* K2AgSb (Cmcm): r²SCAN+rVV10 calculated smallest direct gap 1.61 eV